Calculations on HfVGe [I4/mmm] with r²SCAN yield a density of 10.07 g/cm³, an energy above competing phases of -73 meV/atom, a cohesive energy of 5.68 eV/atom and a states at Fermi level of 0.37 per eV per atom.
With r²SCAN, we obtain for MgTa48W16 [R3m] (no spin) a density of 17.02 g/cm³, a cohesive energy of 7.80 eV/atom and a states at Fermi level of 0.943 per eV per atom.
With r²SCAN, we obtain for Mn2Ge [Pnma] a density of 6.71 g/cm³, an energy above competing phases of 11 meV/atom, a cohesive energy of 3.61 eV/atom and a states at Fermi level of 0.60 per eV per atom.
With r²SCAN, we obtain for Cs$_{3}$Sr$_{2}$Br$_{7}$ (cesium strontium bromide) [I4/mmm] a density of 3.55 g/cm³, an energy above competing phases of 19 meV/atom and a cohesive energy of 3.48 eV/atom.
Calculations on V$_{5}$Mo$_{4}$Al intermetallic [P4/mmm] with r²SCAN yield a density of 7.69 g/cm³, an energy above competing phases of 33 meV/atom, a cohesive energy of 5.11 eV/atom and a states at Fermi level of 0.54 per eV per atom.
Calculations on AuSbTe [C2/c] with r²SCAN yield a density of 8.69 g/cm³, an energy above competing phases of -41 meV/atom and a cohesive energy of 2.88 eV/atom.
With r²SCAN, we obtain for Y8Si11 [Imm2] a density of 4.35 g/cm³, an energy above competing phases of 4 meV/atom, a cohesive energy of 5.22 eV/atom and a states at Fermi level of 0.38 per eV per atom.
Calculations on Ca$_{12}$ZrTi$_{11}$(BO$_{3}$)$_{24}$ [P-1] with r²SCAN yield a density of 3.31 g/cm³, an energy above competing phases of 6 meV/atom and a cohesive energy of 6.66 eV/atom.